Calculated properties

We ran HSE06+D3(BJ) on IrSnSe4 (space group #12) (-1.6% biaxial strain in the (100) plane) and found that its calculated band gap is 0.0 eV.